First-principles data

We ran r²SCAN on Cu2CoGeSe4 [I-42m] and found that its Cu–Se nearest-neighbor distance is 2.39 Å, its Co–Se nearest-neighbor distance is 2.42 Å and its Ge–Se nearest-neighbor distance is 2.42 Å. We ran r2SCAN+rVV10 on Rb2K2HgSb2 [R-3m] and found that its average Rb Bader charge is 0.74 e, its average K Bader charge is 0.76 e, its average Hg Bader charge is -0.52 e and its average Sb Bader charge is -1.23 e.